{"compound": "an intermediate of the gas-phase ligand exchange Mo((CH3)3CN)2Cl2 + AlH3 → MoH((CH3)3CN)2Cl + AlH2Cl", "system": "singlet, with both the old and the new bonds", "method": "ωB97X-D3(BJ)", "length of the Mo–Cl bond that is cleaved in the reaction [Å]": 2.59, "MBO of the Mo–Cl bond that breaks in the reaction": 0.46, "length of the Al–H bond that is cleaved in the reaction [Å]": 1.72, "MBO of the Al–H bond that breaks in the reaction": 0.42, "r_Mo–H (bond formed during the reaction) [Å]": 1.81, "MBO of the Mo–H bond that forms in the reaction": 0.46}
{"compound": "bimolecular gas-phase exchange MoF5 + SiCl4 → MoClF4 + SiCl3F", "method": "ωB97X-D3(BJ)", "length of the newly formed Mo–Cl bond in the first product [Å]": 2.21, "Mayer bond order of the new Mo-Cl bond in the first product": 1.17, "Hirshfeld charge of Mo in the first product [e]": 0.98, "d(Si–F) of the new bond in the second product [Å]": 1.58, "Si–F Mayer bond order in the second product (new bond)": 1.18, "Hirshfeld charge at the Si center of the second product [e]": 0.42}
{"compound": "an intermediate of the gas-phase ligand exchange MoHCl3 + AlH3 → MoH2Cl2 + AlH2Cl", "system": "triplet, with both the old and the new bonds", "method": "ωB97X-D3(BJ)", "length of the Mo–Cl bond that is cleaved in the reaction [Å]": 2.39, "MBO of the Mo–Cl bond that breaks in the reaction": 0.66, "length of the Al–H bond that is cleaved in the reaction [Å]": 1.70, "MBO of the Al–H bond that breaks in the reaction": 0.44, "r_Mo–H (bond formed during the reaction) [Å]": 1.81, "MBO of the Mo–H bond that forms in the reaction": 0.48}
{"compound": "pre-reactive complex for gas-phase ligand exchange between Mo(CH3)Cl3 and Al(CH3)3 to form Mo(CH3)2Cl2 and Al(CH3)2Cl", "system": "triplet state", "method": "ωB97X-D3(BJ)", "length of the Mo–Cl bond that is cleaved in the reaction [Å]": 2.31, "MBO of the Mo–Cl bond that breaks in the reaction": 0.84, "length of the Al–C bond that is cleaved in the reaction [Å]": 2.01, "MBO of the Al–C bond that breaks in the reaction": 0.81, "r_Mo–C (bond formed during the reaction) [Å]": 2.63, "MBO of the Mo–C bond that forms in the reaction": 0.28}